Cd4ZnF10 in No. 166 by r2SCAN shifted to the HSE06 gap → refractive index extrapolated to infinite wavelength 1.58, high-frequency dielectric constant ε_∞ 2.51, RI at 589 nm 1.60, long-wavelength refractive-index anisotropy 0.003, birefringence value (Δn) at λ = 589 nm 0.003, Abbe coefficient 68
Cs2GeI2Br2 in No. 139 by r2SCAN+rVV10 shifted to the HSE06 gap → refractive index extrapolated to infinite wavelength 2.42, high-frequency dielectric constant ε_∞ 5.85, RI at 589 nm 2.66, long-wavelength refractive-index anisotropy 0.645, birefringence value (Δn) at λ = 589 nm 0.887, absorption threshold for vertical transitions at α = 1 μm⁻¹ 1.31 eV
PbC12N4H10Cl2 in No. 2 by r2SCAN+rVV10 shifted to the HSE06 gap → refractive index extrapolated to infinite wavelength 1.90, high-frequency dielectric constant ε_∞ 3.61, RI at 589 nm 2.00, long-wavelength refractive-index anisotropy 0.524, birefringence value (Δn) at λ = 589 nm 0.674, Abbe coefficient 9.8
C14H14IN3O2 in No. 2 by r2SCAN+rVV10 shifted to the HSE06 gap → refractive index extrapolated to infinite wavelength 1.78, high-frequency dielectric constant ε_∞ 3.18, RI at 589 nm 1.83, long-wavelength refractive-index anisotropy 0.255, birefringence value (Δn) at λ = 589 nm 0.283, Abbe coefficient 24